How well do first-principles methods describe CsMo3S3 (P63/m)?

Lattice constant a. Experiment gives 9.269 Å and 9.27 Å (Tl2Mo6Se6 type, powder, X-ray diffraction). Calculations give 9.234 Å with GGA-PBEsol and 9.417 Å with r2SCAN meta-GGA.

Lattice constant c. Experiment gives 4.419 Å (Tl2Mo6Se6 type, powder, X-ray diffraction). Calculations give 4.428 Å with r2SCAN meta-GGA and 4.406 Å with GGA-PBEsol.